With LAK, we obtain for NiAl4Pb in P4/mmm (remark: doubtful: it relaxed to a cell whose proportions differ from the given one's by over 8%) an average DOS within approximately ±0.2 eV of the Fermi level of 0.449 states/eV per atom. With optB86b-vdW, we obtain for As₂Te₅ in C2/m, No. 12 an average DOS within approximately ±0.2 eV of the Fermi level of 0.111 states/eV per atom. With r2SCAN, we obtain for BaPt₂Zn₂ in I4/mmm, No. 139 (under 2 GPa) an average DOS within approximately ±0.2 eV of the Fermi level of 0.341 states/eV per atom. With rSCAN, we obtain for Li₂IrGa in F-43m, No. 216 an average DOS within approximately ±0.2 eV of the Fermi level of 0.276 states/eV per atom and an average Fermi velocity of 8.676 10⁵ m/s. Calculations on Zr₂Co₂Ag in Immm, No. 71 ((001)-plane biaxial strain: +1.5%, cell clamped out of plane) with PBEsol yield an average DOS within approximately ±0.2 eV of the Fermi level of 0.861 states/eV per atom, a spin polarisation in the vicinity of the Fermi level of -4.92 %, a max. atomic spin moment ms of 0.359 μ_B, an E_strain of 7.383 meV per atom and a mean in-plane stress σ∥ (positive = tensile) of 4.773 GPa. Calculations on ScZr₃ in P4/mmm, No. 123 with r2SCAN+SOC yield an average DOS within approximately ±0.2 eV of the Fermi level of 1.439 states/eV per atom and an average Fermi velocity of 2.519 10⁵ m/s. Calculations on CoSn₂ in I4/mcm, No. 140 (uniaxial strain ∥ [110]: -3%) with MS2 yield an average DOS within approximately ±0.2 eV of the Fermi level of 0.463 states/eV per atom. Calculations on Co₃Si in Pm-3m, No. 221 (biaxially strained by +1.5% in the (111) plane) with MGGAC yield an average DOS within approximately ±0.2 eV of the Fermi level of 0.641 states/eV per atom, an average Fermi velocity of 2.945 10⁵ m/s, a spin polarisation in the vicinity of the Fermi level of -27.39 % and a max. atomic spin moment ms of 1.402 μ_B. With BEEF-vdW, we obtain for CaAu2AgZn2 in P-3m1 (-2% biaxial strain in the (0001) plane) an average DOS within approximately ±0.2 eV of the Fermi level of 0.406 states/eV per atom, an E_strain of 6.081 meV per atom and a mean in-plane stress σ∥ (positive = tensile) of -2.466 GPa. With LDA, we obtain for LaCu₄Zn₂ in I4/mmm, No. 139 an average DOS within approximately ±0.2 eV of the Fermi level of 0.396 states/eV per atom. With HSE06+D3(BJ), we obtain for ZrTe₂ in R-3m, No. 166 (under uniaxial strain of +2.4% in the [11-20] direction, other dimensions fixed) an average DOS within approximately ±0.2 eV of the Fermi level of 0.180 states/eV per atom, an average Fermi velocity of 5.476 10⁵ m/s, an E_strain of 4.119 meV per atom and a tension-positive uniaxial stress of 1.920 GPa. Calculations on Zr₅Te in Cmmm, No. 65 (under 8 GPa) with rMS-RPBEl yield an average DOS within approximately ±0.2 eV of the Fermi level of 1.177 states/eV per atom. With TASK, we obtain for AgSnF₆ in P-1, No. 2 an average DOS within approximately ±0.2 eV of the Fermi level of 0.604 states/eV per atom. Calculations on ScPtCuIn in F-43m, No. 216 with HSE12 yield an average DOS within approximately ±0.2 eV of the Fermi level of 0.368 states/eV per atom and an average Fermi velocity of 7.468 10⁵ m/s. Calculations on TiPtAl in P6₃/mmc, No. 194 (uniaxial strain ∥ [11-20]: +1.2%) with r2SCAN+SOC yield an average DOS within approximately ±0.2 eV of the Fermi level of 0.612 states/eV per atom. Calculations on WGe₂ in I4/mmm, No. 139 ((001)-plane biaxial strain: +2%, cell clamped out of plane) with r2SCAN+rVV10 yield an average DOS within approximately ±0.2 eV of the Fermi level of 0.190 states/eV per atom, an average Fermi velocity of 4.387 10⁵ m/s, an E_strain of 17.22 meV per atom and a mean in-plane stress σ∥ (positive = tensile) of 8.833 GPa. Calculations on Cr₂Mn in Cmcm, No. 63 (biaxially strained by +0.8% in the (010) plane) with r2SCAN yield an average DOS within approximately ±0.2 eV of the Fermi level of 1.087 states/eV per atom, an E_strain of 2.143 meV per atom and a mean in-plane stress σ∥ (positive = tensile) of 3.784 GPa. With r2SCAN, we obtain for LuRh₂PtB in P4/mmm, No. 123 an average DOS within approximately ±0.2 eV of the Fermi level of 0.053 states/eV per atom. With r2SCAN, we obtain for TaSiSb in P4/nmm, No. 129 an average DOS within approximately ±0.2 eV of the Fermi level of 0.203 states/eV per atom, an intraband plasma frequency ωp (isotropic average) of 2.473 eV, an in-plane Drude plasma frequency of 2.527 eV, a c-axis unscreened plasma energy of 2.358 eV, an orientation-averaged ρλ product of 41.65 10⁻¹⁶ Ω m² and a product of resistivity and electron mean free path in the ab plane of 38.68 10⁻¹⁶ Ω m². Calculations on ZnIn2 in I4/mcm (on the lattice of AgIn2) with r2SCAN+SOC yield an average DOS within approximately ±0.2 eV of the Fermi level of 0.361 states/eV per atom. Calculations on BaMgAl2Si in Imm2 with r2SCAN yield an average DOS within approximately ±0.2 eV of the Fermi level of 0.256 states/eV per atom. With PBEsol, we obtain for C40 VSi2 in P6222 (-1.2% uniaxial strain along [11-20]) an average DOS within approximately ±0.2 eV of the Fermi level of 0.592 states/eV per atom, an E_strain of 2.224 meV per atom and a tension-positive uniaxial stress of -4.743 GPa. Calculations on Ca2Pd2Cu in Immm with r2SCAN+rVV10 yield an average DOS within approximately ±0.2 eV of the Fermi level of 0.317 states/eV per atom. Calculations on ZnAg in I4₁/amd, No. 141 with LDA yield an average DOS within approximately ±0.2 eV of the Fermi level of 0.180 states/eV per atom and an average Fermi velocity of 12.72 10⁵ m/s. Calculations on MoAuZn in P4mm, No. 99 with r2SCAN+SOC yield an average DOS within approximately ±0.2 eV of the Fermi level of 0.580 states/eV per atom. Calculations on Heusler ScPd2Sn in Fm-3m (+2% uniaxial strain along [001]) with rev-vdW-DF2 yield an average DOS within approximately ±0.2 eV of the Fermi level of 0.513 states/eV per atom, an average Fermi velocity of 4.793 10⁵ m/s, an E_strain of 0.687 meV per atom and a tension-positive uniaxial stress of 0.590 GPa. With HSE06, we obtain for BaCuZnAl in R3m, No. 160 an average DOS within approximately ±0.2 eV of the Fermi level of 0.398 states/eV per atom and an average Fermi velocity of 5.437 10⁵ m/s. With BEEF-vdW, we obtain for BaRhAu₂ in R-3m, No. 166 (at the lattice parameters of BaRhCu₂) an average DOS within approximately ±0.2 eV of the Fermi level of 0.708 states/eV per atom and an average Fermi velocity of 3.773 10⁵ m/s. With r2SCAN, we obtain for ordered HgS₀.₂₅Se₀.₅Te₀.₂₅ in Cmmm, No. 65 an average DOS within approximately ±0.2 eV of the Fermi level of 0.520 states/eV per atom, a modulus of rigidity (Hill average) of 16.08 GPa, an aggregate Young's modulus Y (VRH) of 44.55 GPa, a Poisson's ratio νH in the Hill approximation of 0.385, a polycrystalline P-wave velocity of 2.987 km/s and a polycrystalline transverse sound velocity of 1.292 km/s. Calculations on Sc2Se in P63mc (on the lattice of Sc2S) with LDA yield an average DOS within approximately ±0.2 eV of the Fermi level of 0.822 states/eV per atom. Calculations on Si4GeSn3 in R3m (-2% biaxial strain in the (0001) plane) with LDA yield an average DOS within approximately ±0.2 eV of the Fermi level of 0.216 states/eV per atom. Calculations on rock-salt GaTe (+2.25% shear deformation between [001] and [110]) with HSE06 yield an average DOS within approximately ±0.2 eV of the Fermi level of 0.390 states/eV per atom, an average Fermi velocity of 11.54 10⁵ m/s, an E_strain of -0.386 meV per atom and a τ of -0.040 GPa.